DFT results

[r2SCAN meta-GGA] Ti4Co7Ge6 in Im-3m, Ni substituting for Ti, 12.5% Ni: density of states within about 0.4 eV of the Fermi energy = 0.576 states/eV per atom
[HSE06 hybrid DFT] cubic LiScIrSb(110) slab in F-43m, 6.8 Å film (remark: doubtful: it includes the strain energy of another functional's geometry): surface energy σ = 1.20 J/m²